Calculated properties

When osmium disilicide (Fm-3m) is calculated with MACE-MPA-0 (machine-learned potential), the elastic constant C11 is 131.5 GPa, the elastic constant C12 is 186.6 GPa and the elastic constant C44 is 9.10 GPa.